We ran HSE06 on Ba9Sn11O30 (space group P1) and found that its theoretical E_g (with SOC) is 1.95 eV.